a (010)-oriented BeHgS2 surface in #31 (22.9 Å film) was studied in HISS, where its calculated bandgap energy equals 2.43 eV.
Within DFT (PBEsol), Rb2AgCl7 in #12 is found to have a calculated bandgap energy of 0.66 eV.
Within TASK, an atomically thin sheet of Sc2Se3 in #166 (1 layer) is found to have a calculated bandgap energy of 2.38 eV. In experiments on bulk Sc2Se3 (Fddd), the band gap is 2.13 eV.
AgCuTl2Cl6 in #139 was studied in optPBE-vdW, where its calculated bandgap energy equals 0.00 eV.
Fe2IrAl3 in #123 was studied in HSE03, where its calculated bandgap energy equals 0.00 eV.
Within hybrid DFT (HSE06), Sc2RhGeSi in #12 is found to have a calculated bandgap energy of 0.00 eV.
Within DFT (r2SCAN), Hf9Ta2NbO3 in P-3m1 is found to have a calculated bandgap energy of 0.00 eV.
NbNiPt in #59 was studied in hybrid DFT (HSE06), where its calculated bandgap energy equals 0.00 eV.
Within HSE03, SrTeO4 in #15 is found to have a calculated bandgap energy of 2.88 eV.
Within DFT (r2SCAN), Zr4RuRh3 in #38 is found to have a calculated bandgap energy of 0.00 eV.
a (001)-oriented CaScAuTe3 surface in #11 (9.6 Å film) was studied in hybrid DFT (HSE06), where its calculated bandgap energy equals 1.09 eV.
An atomically thin sheet of WMo2S6 in #8 (1 layer) was studied in DFT-LDA, where its calculated bandgap energy equals 1.56 eV.